We ran r2SCAN on HSE06 geometries on W_i in zinc-blende Si0.5Ge0.5 (an ordered alloy, charge +1, spin 1/2, about C3v symmetry) (remark: sensitive to the k-mesh) and found that its total net spin on germanium atoms is 0.47 electrons, its total net spin on silicon atoms is 0.24 electrons and its total net spin on tungsten atoms is 0.29 electrons.